{"compound": "tetragonal ZrSiO4(100) on a rhombohedral KLuS2(0001) substrate", "method": "r²SCAN+rVV10", "work of separation [J/m²]": 0.239, "shortest distance across [Å]": 2.79, "interface dipole [eV]": 1.36}
{"compound": "rhombohedral YOF(0001) on a rhombohedral TeO3(0001) substrate", "method": "r²SCAN+rVV10", "work of separation [J/m²]": 0.634, "shortest distance across [Å]": 1.90, "interface dipole [eV]": -1.34}